Computed values

[DFT (r2SCAN)] TiPd2Pt (space group P4/mmm): wavelength (dip in reflectance) = 460 nm, reflectance (dip in reflectance) = 59 %
[DFT (r2SCAN)] EuMgCdTl (space group F-43m): wavelength (dip in reflectance) = 440 nm, reflectance (dip in reflectance) = 53 %
[DFT (r2SCAN)] V6WMo5 (space group Immm): wavelength (dip in reflectance) = 420 nm, reflectance (dip in reflectance) = 54 %
[DFT (r2SCAN)] Mg2Pt3Al (space group P-3m1): wavelength (dip in reflectance) = 520 nm, reflectance (dip in reflectance) = 53 %